ωB97M-V//r²SCAN+rVV10 run on β-Si3N4(0001) with 6.0 OH and 6.0 NH per nm², reaction C3H9Si* + H2O → C3H10OSi + H* at a full inhibitor layer of (dimethylamino)trimethylsilane (bound by SiMe3(NMe2) + H* → SiC3H9* + C2H7N; 2.0 per nm²), 1.50 nm² cell (remark: r2SCAN+rVV10 missed its lab check on layers' densities and losses; the slab has a lower form) finished: activation energy from the adsorbed state = 1.57 eV, ΔE‡ relative to the separated reactants = 1.17 eV, reaction energy with the products still adsorbed, referenced to the separated reactants = -0.19 eV, overall reaction energy, separated reactants to separated products = 0.64 eV, gaseous product desorption energy = 0.83 eV
HSE06-D3(BJ)//r²SCAN+rVV10 run on clean Si(001)-(2×1) surface, reaction Si2H6(g) → SiH3* + SiH3* (dissociative adsorption; the two halves go to the two atoms of one dimer) at whichever two nearby dimer atoms give the lowest path (bare Si and bare Si), lateral cell area of 2.36 nm² (remark: r2SCAN+rVV10 missed its lab check on barriers; a lower path may exist) finished: activation barrier relative to the adsorbed state = 0.75 eV, ΔETS with reactants at infinite separation as reference = -0.08 eV, backward reaction barrier = 2.64 eV, Ea,overall (largest energy increase from any state to a later one) = 0.75 eV
HSE06-D3(BJ)//r²SCAN+rVV10 run on α-cristobalite SiO2(101) with 4.9 F per nm², ligand transfer F* + AlCl2(CH3) → Cl* + AlFCl(CH3), which hands Cl to a top Si atom (originally bonded to 3 O and 1 F), 1.63 nm² cell (remark: r2SCAN+rVV10 missed its lab check on barriers; a higher saddle may lie on the way) finished: activation barrier relative to the adsorbed state = 0.89 eV, saddle-point energy relative to the separated reactants = 0.20 eV, reverse reaction barrier with the products still adsorbed = 0.21 eV, overall energy barrier, desorption included (largest energy rise from any state to any later state) = 0.94 eV
rev-vdW-DF2//r²SCAN+rVV10 run on otherwise bare Si(001)-(2×1), reaction Cl* + H* → HCl(g) (recombinative desorption) at the two atoms of one dimer (Ge-Cl and Ge-H), lateral cell area of 2.36 nm² (remark: r2SCAN+rVV10 missed its lab check on barriers) finished: activation energy = 1.43 eV, reverse activation barrier measured from the adsorbed final state = 0.07 eV, overall activation energy, largest rise from any state to a later one, with desorption included = 1.66 eV
RPBE//r²SCAN+rVV10 run on Ge(100)-(2×1), with one H on each dimer atom, etch step (*Ge)2(*GeH)GeF + HF(g) + NH3(g) → (*Ge)2GeF2 + *GeH2 + NH3(g) (HF breaking the Ge-Ge dimer bond, with NH3 as the proton's relay), 1.28 nm² cell (remark: r2SCAN+rVV10 missed its lab check on barriers) finished: activation barrier relative to the adsorbed reactants = 0.98 eV, saddle-point energy relative to the separated-reactant asymptote = 0.48 eV, E(TS) − E(adsorbed products) = 0.55 eV, overall activation energy (maximum energy rise from any state to any later state, desorption included) = 0.98 eV
r²SCAN+rVV10 run on OH-terminated amorphous HfO2 (6.7 OH nm⁻²), reaction O-H* + Hf(OtBu)4 → O-Hf(OtBu)3* + tBuOH (Hf(OtBu)4 = tetrakis(tert-butoxo)hafnium) at a full inhibitor layer of aniline (bound by aniline + OH* → C6H6N* + H2O; 4.2 per nm²), less one molecule per cell,, slab cell with a surface area of 1.19 nm² (remark: not checked against measurements; a surface atom is drawn up, over an unknown barrier; an unconfirmed saddle; crowded by its periodic images; one patch of a glass that a learned potential made) finished: activation energy from the adsorbed state = 1.59 eV